DFT results

Crystal & Case & Method & Remark & Mo 3d5/2 binding energy (referenced to the Fermi level, calibrated to one measured line) [eV] & Binding energy offset of the molybdenum 3d5/2 photoemission peak from the substrate's own peak [eV] & ΔBE_initial(Mo 3d5/2) vs. substrate peak [eV] & Final-state term of ΔE$_{B}$(Mo 3d5/2) relative to the substrate peak [eV] \\
\hline
O(2×1)/Mo(110) with threefold-hollow adsorption at θ_O = 0.5 & surface Mo atom (bonded to O and 10 Mo, and to Cl of the adsorbate; 1.1 Å below the adsorbate-free surface's top heavy atom; one of 2 alike) beside intact adsorbed TaCl5, adsorbed at an areal density of 0.89/nm² & r2SCAN ΔSCF on r2SCAN+rVV10 geometries & its lab check passed, but had no case like this; at best metastable, as a reacted form is lower & 228.13 & 0.24 & 0.39 & -0.15 \\